The point defect La_Ba in cubic antiperovskite Ba₃SnO (4.17% La) was studied in vdW-DF, where its theoretical gap between filled and empty levels equals 0.000 eV.
In₄P₂AsSb (Pmm2, no. 25) was studied in GGA-PBEsol, where its theoretical gap between filled and empty levels equals 0.000 eV.
The neutral point defect V_Y (site 1 of 3) in Y₈S₇ (I4/mmm, no. 139) (30-atom cell) was studied in r²SCAN+SOC, where its theoretical gap between filled and empty levels equals 0.000 eV.
Within RS-DDH, Cd substituting for Tl in TlTaF6 (R-3) (1 in 4) is found to have a theoretical gap between filled and empty levels of 3.555 eV, a net spin moment of the cell of 1 μB and a largest spin moment on one atom of 0.449 μB.
Within PBEsol+D3, SbSe (C2/m, no. 12) is found to have a theoretical gap between filled and empty levels of 0.000 eV.
Within LDA, the point defect Ga_In (site 1 of 5) in In₅Al₂Sb₇ (Cm, no. 8) (1 in 15) is found to have a theoretical gap between filled and empty levels of 0.000 eV.
Within GGA-PBEsol, the point defect Hg_Al (site 1 of 2) in Ga₃Al₂BAs₆ (P3m1, no. 156) (1 in 6) is found to have a theoretical gap between filled and empty levels of 0.000 eV.
As substituting for S (next to 3 Cd) in PbCd3S4 (Pm) (1 in 16) was studied in HISS, where its theoretical gap between filled and empty levels equals 0.950 eV, its net spin moment of the cell equals 1 μB and its largest spin moment on one atom equals 0.297 μB.
Ru substituting for In (site 5 of 6) in In6Al2P5Sb3 (Pm) (1 in 12) was studied in HSE, where its theoretical gap between filled and empty levels equals 0.000 eV.
Cs2NaMnH6 (P-3m1) was studied in HSE, where its theoretical gap between filled and empty levels equals 2.463 eV and its largest spin moment on one atom equals 1.776 μB.
As substituting for W (5-fold site) in La2W2O9 (P-1) (1 in 4) was studied in GAM, where its theoretical gap between filled and empty levels equals 0.939 eV.
The point defect P_Se (site 1 of 6) in Cd₄Se₃Te (P3m1, no. 156) (1 in 18) was studied in AM05, where its theoretical gap between filled and empty levels equals 0.000 eV.
Within HSE06+D3(BJ), the point defect P_C (site 2 of 2) in C₃N (Cmmm, no. 65) (1 in 24) (remark: doubtful: the cell isn't fully relaxed) is found to have a theoretical gap between filled and empty levels of 0.000 eV.
C substituting for N (site 3 of 5) in YSc7N8 (P4/mmm) (12.5% C) was studied in r²SCAN+D3(BJ)-ATM, where its theoretical gap between filled and empty levels equals 0.000 eV.
Within HSE, the point defect P_Te (site 2 of 2) in Cd₅ZnS₄Te₂ (P3m1, no. 156) (1 in 8) is found to have a theoretical gap between filled and empty levels of 0.000 eV.
The point defect Cd_Tl in TlGeVCl₆ (P312, no. 149) (25% Cd) was studied in GGA-PBEsol, where its theoretical gap between filled and empty levels equals 0.000 eV.
Within BEEF-vdW, chalcopyrite ZnGeAs₂ (I-42d, no. 122) is found to have a theoretical gap between filled and empty levels of 0.190 eV.
The neutral point defect Li_Ge in wurtz-stannite Li₂CdGeS₄ (32-atom cell) was studied in r²SCAN+D3(BJ)-ATM, where its theoretical gap between filled and empty levels equals 0.592 eV.
A neutral In vacancy (next to 4 P) in In3Ga4P3As4 (R3m) (42-atom cell) was studied in GGA-PBEsol (remark: doubtful: it relaxed to a cell whose proportions differ from the given one's by over 8%), where its theoretical gap between filled and empty levels equals 0.000 eV.
CdSe (Fm-3m) was studied in r²SCAN+D3(BJ)-ATM+SOC, where its theoretical gap between filled and empty levels equals 0.000 eV.
Within OFR2, a neutral Al vacancy (next to 1 As and 3 Sb) in Ga2AlAsSb2 (Pm) (24-atom cell) is found to have a theoretical gap between filled and empty levels of 0.000 eV.
Within HSE, the point defect Rh_Sn in SrSnO₃ (Imma, no. 74) (12.5% Rh) is found to have a theoretical gap between filled and empty levels of 1.804 eV, a net spin moment of the cell of 1 μB and a largest spin moment on one atom of 0.650 μB.
Within r²SCAN, the neutral point defect Hᵢ in SnGe₆Si₉ (Pm, no. 6) (32-atom cell) is found to have a theoretical gap between filled and empty levels of 0.000 eV.
Ga₃AlAs₂Sb₂ (Pm, no. 6) was studied in r²SCAN, where its theoretical gap between filled and empty levels equals 0.111 eV.